First-principles data

PBEsol run on scandium gallium aluminum oxide (Sc₂GaAlO₆) (R3), Ce substitutional on Sc (Ce_Sc) (site 2 of 2), 1 in 8 finished: net spin moment of the cell = 1 μB, largest spin moment on one atom = 0.861 μB
r2SCAN+D3(BJ) run on HfSiO₄ (F-43m), neutral vacancy on the Hf sublattice (V_Hf), 24-atom cell finished: net spin moment of the cell = 4 μB, largest spin moment on one atom = 0.655 μB
revPBE+D3(BJ) run on ordered Sn₀.₇₅Ge₀.₂₅O₂ (Immm), Bi substitutional on Sn (Bi_Sn) (site 2 of 2), 1 in 6 (remark: doubtful) finished: net spin moment of the cell = 0.151 μB, largest spin moment on one atom = 0.028 μB
PBE run on Mg2SnS4 (Pnma), Na substituting for Mg (site 1 of 2), 1 in 8 (remark: doubtful: the moment doesn't fit the electron count, so bands are partly filled on this k-mesh) finished: net spin moment of the cell = 0.584 μB, largest spin moment on one atom = 0.064 μB
PBEsol run on wurtzite AlN, Zn substitutional on Al (Zn_Al), 5.56% Zn finished: net spin moment of the cell = 0.926 μB, largest spin moment on one atom = 0.081 μB
PBE run on calcium hafnium zirconium sulfide (Ca₂HfZrS₆) (R3), P substitutional on S (P_S) (site 2 of 2), 1 in 18 finished: net spin moment of the cell = 1 μB, largest spin moment on one atom = 0.295 μB
PBEsol run on BaSrMgTeO₆ (F-43m), N substitutional on O (N_O), 8.33% N finished: net spin moment of the cell = 1 μB
PBE+D3 run on α-quartz SiO₂, neutral vacancy on the Si sublattice (V_Si), 27-atom cell finished: net spin moment of the cell = 4 μB, largest spin moment on one atom = 0.959 μB
PBE run on ordered BeSe₀.₇₅S₀.₂₅ (P-43m), neutral vacancy on the Be sublattice (V_Be), 64-atom cell (remark: doubtful: the moment doesn't fit the electron count, so bands are partly filled on this k-mesh) finished: net spin moment of the cell = 1.494 μB, largest spin moment on one atom = 0.134 μB
PBE+D3(BJ) run on NiPS₃ (C2/m), neutral vacancy on the P sublattice (V_P), 30-atom cell finished: net spin moment of the cell = 3.002 μB, largest spin moment on one atom = 0.942 μB
PBE run on tetragonal LaOCl, Te substitutional on Cl (Te_Cl), 1 in 8 finished: net spin moment of the cell = 0.999 μB, largest spin moment on one atom = 0.375 μB
PBEsol+U run on rutile NiF₂, neutral H interstitial defect (Hᵢ), 24-atom cell (remark: doubtful: the moment doesn't fit the electron count, so bands are partly filled on this k-mesh) finished: net spin moment of the cell = 0.536 μB, largest spin moment on one atom = 1.762 μB
LDA run on spinel ZnGa₂O₄ (Fd-3m), neutral vacancy on the Zn sublattice (V_Zn), 28-atom cell finished: net spin moment of the cell = 2 μB, largest spin moment on one atom = 0.408 μB
HSEsol run on Ga5AlP6 (P3m1), Cd substituting for Al, 1 in 4 (remark: doubtful) finished: net spin moment of the cell = 0.000 μB, largest spin moment on one atom = 0.000 μB
r²SCAN run on B1 MgO, neutral H interstitial defect (Hᵢ), 32-atom cell finished: net spin moment of the cell = 1 μB, largest spin moment on one atom = 0.299 μB
PBEsol run on CoF2 (P42/mnm), neutral F vacancy, 24-atom cell finished: net spin moment of the cell = 23 μB, largest spin moment on one atom = 2.620 μB